{"formula": "Cs3Ac2US6 (cesium actinium uranium sulfide)", "sg": "C2/m, monoclinic", "xc": "r2SCAN+rVV10", "ΔHf [eV/atom]": -2.04}